r²SCAN run on Sc4OsC5 in No. 47 finished: max. atomic moment = 0.08 μB, magnetization = 0.05 T, absolute DOS spin polarization at E_F = 13 %, ferromagnetic stabilization energy relative to the lowest competing magnetic order = 6.7 meV per magnetic atom